## reaction Rh(acac)(cod)* + H* → Rh(cod)* + Hacac* on Rh(211) precovered with 11.2 H per nm², 1.78 nm² cell, Hacac: acetylacetone (enol), acac: acetylacetonate, cod: 1,5-cyclooctadiene
RPBE//rev-vdW-DF2 results
remark: the barrier may be too high, as the path starts above the reactants' lowest state; the barrier may be too low, as DFT didn't follow the whole path; DFT didn't follow the whole path
activation barrier from the separately adsorbed reactants: 0.76 eV

## bromine-assisted abstraction HCOOH* + Br* → HCOO* + HBr* on Mo(321) precovered with 6.3 Br per nm², supercell area of 1.11 nm²
r²SCAN+rVV10//rev-vdW-DF2 results
remark: the same calculation in rev-vdW-DF2 missed its lab check on clean surfaces' barriers; the layer rearranges into a higher form than its reference, and a lower one may exist
activation barrier from the separately adsorbed reactants: 1.29 eV
reverse activation barrier from the separately adsorbed products: 0.04 eV

## reaction MoO2Br2* + Si* → MoO2Br* + SiBr* on Mo/Si-terminated tetragonal MoSi2(110)
r²SCAN+rVV10//rev-vdW-DF2 results
remark: the same calculation in rev-vdW-DF2 missed its lab check
activation barrier from the separately adsorbed reactants: 1.01 eV

## the reaction Ir(cod)(Cp)* + O* → Ir(cyclo[CCHCHCHCH])(cod)* + OH* on Ir(211) precovered with 7.7 O per nm², 1.82 nm² cell, cod: 1,5-cyclooctadiene
r²SCAN+rVV10//rev-vdW-DF2 results
remark: the same calculation in rev-vdW-DF2 missed its lab check on clean surfaces' barriers; the barrier may be too low, as DFT didn't follow the whole path
activation barrier from the separately adsorbed reactants: 0.78 eV

## reaction Zr(CH3)Cp2Cl* + H* → ZrCp2Cl* + CH4* on Al-terminated D023-ZrAl3(110)
rev-vdW-DF2 results
remark: this method missed its lab check; a lower minimum lies just before the saddle
activation barrier from the separately adsorbed reactants: 0.64 eV

## reaction Cu(hfac)2* + H* → Cu(hfac)* + Hhfac* on Al/Cu-terminated η2-CuAl(001) (axes b < c < a), Hhfac: hexafluoroacetylacetone (enol), hfac: hexafluoroacetylacetonate
r²SCAN+rVV10//rev-vdW-DF2 results
remark: the same calculation in rev-vdW-DF2 missed its lab check
activation barrier from the separately adsorbed reactants: 1.69 eV